formula  symmetry  theory  near-Fermi-level density of states (DOS, window half-width ≈ 0.4 eV) [states/eV per atom]
Sc5Pb3  P63/mcm, #193  DFT-PBEsol  0.776